Calculated properties

Calculations on wurtzite AlN in P63mc (+3.38% shear strain between [1-100] and [0001]) with GW (G₀W₀@PBE) yield a calculated smallest direct gap of 5.592 eV. When unstrained AlN (P63mc) is measured, the band gap is 6.0 eV (direct).
With hybrid DFT (HSE06), we obtain for antiperovskite Ca3SnO a calculated smallest direct gap of 0.442 eV.
Calculations on monoclinic Al2 Ga1 P3 in Cc, monoclinic (+3% biaxial strain in the (001) plane, other dimensions held) with rev-vdW-DF2 yield a calculated smallest direct gap of 1.739 eV.
With DFT (PBE), we obtain for MgSnO3 in Pm-3m a calculated smallest direct gap of 1.867 eV.